Simulation summary

* S transport along the Σ11 (113)/[11̄0] symmetric tilt grain boundary in face-centred cubic Ir: RPBE (remark: the same calculation in r2SCAN missed its lab check) activation energy including any defect formation (along [1-10]) 2.22 eV, activation energy including any defect formation (along [33-2]) 2.93 eV, activation energy in the easiest direction minus the bulk's -0.40 eV, activation energy in the easiest direction minus the bulk's, plus the segregation energy -1.20 eV
* grain-boundary diffusion of Sc along the (112̄2)[11̄00] symmetric tilt boundary of hcp Ru: RPBE (remark: the same calculation in r2SCAN missed its lab check) activation energy including any defect formation (along [1-100]) 3.90 eV, activation energy including any defect formation (along [11-2-3]) 3.37 eV, activation energy in the easiest direction minus the bulk's -1.09 eV, activation energy in the easiest direction minus the bulk's, plus the segregation energy -1.60 eV